First-principles data

reaction Al(N(CH3)2)(CH3)2* → Al(N(CH3)2)(CH3)* + CH3* on Mo(110) | harmonic transition-state theory on r2SCAN+rVV10//rev-vdW-DF2 (remark: the same calculation in rev-vdW-DF2 missed its lab check on barriers; no saddle, as the path falls straight to the products) | base-10 logarithm of the per-site reverse rate constant in s⁻¹ at 300 °C and unit coverages 7.7 | log10 of the reactive sticking coefficient at 300 °C 0.0